When a nearest-neighbor Sn_{Hf}–Mg_{Hf} pair in monoclinic HfO₂ (#14) (q = 0) is calculated with r²SCAN (remark: such values missed their lab check, which had only other elements), the initial-state chemical shift of the hafnium 4f binding energy for one atom 4.4 Å from the centre of the defect, referenced to the perfect lattice is -0.14 eV and the initial-state chemical shift of the hafnium 4f binding energy for one atom 4.5 Å from the centre of the defect, referenced to the perfect lattice is 0.06 eV.